With DFT-r2SCAN, we obtain for HfPtSi in #216 an E_f of -1.10 eV/atom. Calculations on half-Heusler TaFeSb (biaxial ε∥ = -0.5%, (001) plane) with DFT-PBEsol yield a ρ of 11.75 g/cm^3, an average nearest-neighbour interatomic distance of 2.544 Å, a smallest first-neighbour distance of tantalum of 2.544 Å, a first-shell Ta bond distance (max.) of 2.544 Å and an out-of-plane strain normal to (001) of 0.317 %. With DFT-PBE, we obtain for SrCaNi5Zn5 in #35 a cell volume per atom of 16.0 Å3/atom. With DFT (LDA), we obtain for Ag2PdH4 in I4/mmm (remark: doubtful: it includes the strain energy of another functional's geometry) an E_f of 0.06 eV/atom. With DFT-r2SCAN, we obtain for RbScTi2O6 in I-42m (at 10 GPa) a hole effective mass (harmonic mean over directions) of 1.089 m_e. Calculations on an isolated sheet of SnMoSe4 with DFT-HSE06 yield a calculated bandgap energy of 0.00 eV. With DFT (LDA), we obtain for Al2NP in #156 (biaxial ε∥ = -1%, (0001) plane) a cell volume per atom of 14.4 Å3/atom. Calculations on Pb3Hg2Te5 in #12 with revTPSS (remark: doubtful: it includes the strain energy of another functional's geometry) yield an E_f of -0.20 eV/atom. Calculations on Rb4KNaAu2O2 in P4/mmm with HSE03 yield a calculated min. direct gap of 1.240 eV. With PBE+D3, we obtain for Al5PAs3Sb in #160 a hole effective mass (harmonic mean over directions) of 0.288 m_e. With PET-OMAD-S (machine-learned potential), we obtain for Sn4Ge3C in #215 a cell volume per atom of 24.9 Å3/atom. Calculations on TlAlBi2 in P4/mmm with PET-OMAD-S (machine-learned potential) (remark: without LO-TO splitting) yield a highest phonon wavenumber at q = 0 (without LO–TO splitting) of 105 cm^-1.